First-principles data

At the r2SCAN+rVV10 level, Rb2Er2HfTe6 (C2/m) shows a hole mass along the b-axis of 0.29 m_0, a m*_h,a of 0.31 m_0 and a hole effective mass m_h* normal to the (001) plane of 8.0 m_0.
At the r2SCAN level, Na2Cu2TeO6 (C2/m) shows a m*_h,a of 2.2 m_0 and a hole mass along the b-axis of 12 m_0.
According to r2SCAN, Bi6GaNb3O18 (P1) has a m_h* (10° from a) of 3.1 m_0 and an effective hole mass along a direction 10 degrees from the crystallographic b axis of 8.4 m_0.
At the r2SCAN level, Ba3Zn6Si4TeO20 (C2/m) shows a m_h* (∥ c) of 2.4 m_0, an effective hole mass m_h along the reciprocal axis a* of 7.8 m_0 and a hole mass along the b-axis of 12 m_0.